Simulation summary

r2SCAN predicts that a (011) slab of monoclinic wolframite-type copper tungstate (P2/c) (O-terminated, with Cu beneath, from the bulk band edges) has an E_vac − E_VBM of 6.30 eV. HSE06 predicts that the (110) surface of Ti3Sn7O20 (Cmmm) (ending in 5 O over TiSn4, from the bulk band edges) has an E_vac − E_VBM of 9.05 eV. r2SCAN predicts that the (001) surface of GdBi2O4I (P4/mmm) (ending in half a plane of I over Bi, from the bulk band edges) has an E_vac − E_VBM of 6.82 eV. HSE06 predicts that a (11-1) slab of monoclinic lanthanum scandium borate (C2/c) (terminated by 3 O, with ScO beneath, from the bulk band edges) has an E_vac − E_VBM of 7.77 eV. HSE06 gives a (011) slab of strontium trisulfide (SrS3) (Aea2) (S-terminated, with 2 S beneath, from the bulk band edges) an E_vac − E_VBM of 4.85 eV. HSE06 gives a (10-1) slab of Sc2(SeO3)(SeO4)(TeO3) (P21/c) (terminated by a half layer of O, with O, O, a half layer of O, 2 O, SeTe, O, Sc2O2, Se2O2, Sc2O2, O, SeTe, 2 O and 2 O beneath, from the bulk band edges) an E_vac − E_VBM of 8.46 eV. HSE06 gives the (11-26) surface of ScCrN2 (R-3m) (ending in N over ScCr, from the bulk band edges) an E_vac − E_VBM of 4.98 eV. r2SCAN predicts that a (100) slab of lanthanum tantalum oxide (LaTa3O9) (Pnma) (Ta2O3-terminated, with O beneath, from the bulk band edges) has an E_vac − E_VBM of 6.06 eV. HSE06 predicts that a (11-20) slab of hexagonal magnesium boron nitride (Mg3BN3-terminated, with Mg3BN3 beneath, from the bulk band edges) has an E_vac − E_VBM of 4.80 eV. HSE06 predicts that a (123) slab of Na4Ge2Se5 (P-1) (terminated by 0.5 Se (out of Na4Se5), with Ge, Na4Se4.5 (out of Na4Se5) and Ge beneath, from the bulk band edges) has an E_vac − E_VBM of 6.15 eV. r2SCAN gives a (100) slab of lanthanum zinc oxide (La2Zn2O5) (Pnma) (terminated by 2 O, with O beneath, from the bulk band edges) an E_vac − E_VBM of 4.42 eV. r2SCAN predicts that a (110) slab of Cu2MgSiSe4 (Pmn21) (MgSe-terminated, with CuSe beneath, from the bulk band edges) has an E_vac − E_VBM of 4.98 eV.